Q: What does PBEsol on r2SCAN geometries give for substitutional In on the Ir site in amorphous Ir₄₅Ta₅₅ (mean over sites) (remark: not checked against measurements; a learned potential made the glass; some hops end in hardly any well; only 2 sites gave a value; sites were chosen for an easy hop of the host's atom)?
A: The vacancy exchange barrier with a neighboring Ir vacancy is 0.47 eV.